Computed values

r²SCAN+rVV10 run on Ag2MnTe3 [C2/c] finished: cell volume per atom = 25.2 Å3/atom
r2SCAN run on YbIrGe [Pnma] finished: mean Bader effective charge QB of Yb = 1.47 e, mean Bader effective charge QB of Ir = -1.35 e, mean Bader effective charge QB of Ge = -0.12 e
r2SCAN run on Sc3Au2Al [P4/mmm] finished: 3d-projected local density of states at the Fermi level per eV per scandium atom = 0.69, 5d-projected local density of states at the Fermi level per eV per gold atom = 0.085, 3p-projected local density of states at the Fermi level per eV per aluminum atom = 0.17
r2SCAN run on ScNi4Ir [F-43m] finished: plasma energy ħω_p = 2.99 eV, r.m.s. Fermi speed = 1.95 ×10⁵ m/s, ρ·λ = 12.8 ×10⁻¹⁶ Ω m², spin polarization of the current = -5 %